We ran r²SCAN on Zr3O (R-3c) and found that its phonon contribution to the resistivity at T = 300 K along the best-conducting axis is 35.82 μΩ-cm.

We ran r²SCAN on LiIr (P63/mmc) and found that its phonon contribution to the resistivity at T = 300 K along the best-conducting axis is 7.12 μΩ-cm, its electrical resistivity anisotropy ratio (max/min) is 359.97, its phonon-limited resistivity at 77 K from the Ziman formula (r2SCAN) is 1.86 μΩ-cm, its temperature coefficient of the phonon-limited resistivity at 300 K in r2SCAN is 0.354 % per K, its Drude relaxation time at 300 K (r2SCAN) is 8.8 fs and its r2SCAN plasma frequency is 7.24 eV.

We ran GGA-PBEsol on Ti2Mg2C (P-3m1) and found that its phonon contribution to the resistivity at T = 300 K along the best-conducting axis is 12.96 μΩ-cm, its electrical resistivity anisotropy ratio (max/min) is 3.25, its resistivity due to phonon scattering at 77 K, calculated with Ziman's formula is 1.60 μΩ-cm, its phonon-limited TCR at 300 K is 0.41 % per K, its τ_Drude(300 K) is 22.0 fs and its plasma frequency (PBEsol) is 3.63 eV.

We ran GGA-PBEsol on BePt2Sr2 (Immm) and found that its phonon contribution to the resistivity at T = 300 K along the best-conducting axis is 11.17 μΩ-cm, its electrical resistivity anisotropy ratio (max/min) is 2.31, its resistivity due to phonon scattering at 77 K, calculated with Ziman's formula is 2.70 μΩ-cm, its phonon-limited TCR at 300 K is 0.37 % per K, its τ_Drude(300 K) is 14.4 fs and its plasma frequency (PBEsol) is 4.70 eV.